Hg2Zn2Se3Te (space group Cm)
functional: PET-OMAD-S (machine-learned potential)
remark: without LO-TO splitting
ω_max(Γ): 211 cm⁻¹

Y2In2AlN5 (space group R-3m)
functional: PET-OMat-S (machine-learned potential)
volume: 12.8 Å^3/atom